Within LDA, the RbS$_2$Sc(11$\bar{2}$0) surface (R$\bar{3}$m) (5.7 Å thick film) is found to have an EA of 3.05 eV.

Within r2SCAN, Pt$_2$S$_6$V (P$\bar{3}$m1) is found to have a density of states N(E) averaged over approximately E$_F$ ± 0.4 eV of 0.315 states/eV per atom, a spin polarisation near the Fermi level of 73.14 % and a highest spin moment of any atom of 1.341 Bohr magnetons.

A Si substitutional on P (SiP) in Ag$_3$PSe$_4$ (P$\bar{4}$3n) (site fraction 1/4) was studied in mBEEF (remark: doubtful: it includes the strain energy of another functional's geometry), where its substitution energy equals -1.01 eV.

A film with its surfaces parallel to the (010) planes of LuNi (~8 Å thick, outermost Lu replaced by Sc) was studied in r2SCAN, where its density of states N(E) averaged over approximately E$_F$ ± 0.2 eV equals 0.767 states/eV per atom.

Within r2SCAN, the PS$_4$Sc$_5$(010) surface (Immm) (10.3 Å thick film) is found to have a work function Φ of 2.76 eV.

A neutral Mn vacancy (VMn) in MnPt$_7$ (I4/mmm) (32-atom simulation cell) was studied in PBEsol+DMFT, where its largest lasting magnetic moment of any d shell in the paramagnetic regime equals 4.154 Bohr magnetons and its largest instantaneous d-shell magnetic moment equals 4.230 Bohr magnetons.

A sheet of HfZr2S3Se3 (Cm) (1 layer) was studied in r²SCAN+D3(BJ) (remark: doubtful), where its EA equals 5.05 eV.

Within LDA, Nb$_5$Ru (Cmmm) is found to have a density of states N(E) averaged over approximately E$_F$ ± 0.4 eV of 0.843 states/eV per atom.

Within PBEsol, the Ga$_{10}$PdSr$_2$(101) surface (I4/mmm) (12.9 Å thick film) is found to have a work function Φ of 4.01 eV.

Within HSE06, the CMoTi(110) surface (I4$_1$md) (4.5 Å thick film) is found to have a work function Φ of 3.39 eV.

A neutral P vacancy (VP) in Cu$_7$P (Fm$\bar{3}$m) (32-atom simulation cell) was studied in r2SCAN, where its density of states N(E) averaged over approximately E$_F$ ± 0.4 eV equals 0.299 states/eV per atom.

An In substitutional on Al (InAl) (next to 6 Al, 2 Ir and 5 Pd) in Al$_4$IrPd$_3$ (R3) (site fraction 1/16) was studied in r2SCAN, where its a equals 6.962 Å, its cell length c equals 8.323 Å, its doped-site bond distance d$_{avg}$, averaged over the 13 nearest neighbours equals 2.859 Å and its relative variation of the volume per atom equals 1.595 %.